{"formula": "Sn substituting for Ir at the Σ3 (111)[1-10] symmetric tilt grain boundary in IrAl with the CsCl structure", "case": "one impurity atom per 0.62 nm²", "xc": "r²SCAN", "remark": "not checked against measurements", "minimum segregation energy over all sites, relative to a substitutional site in bulk IrAl (negative if bound) [eV]": -3.19}